First-principles data

According to r2SCAN, Cr2FeRuN in No. 123 (under 1.5 GPa pressure) has a computed band gap of 0.00 eV. At the SevenNet-l3i5 (machine-learned potential) level, NbMo3 in No. 65 shows a bulk modulus B of 243 GPa.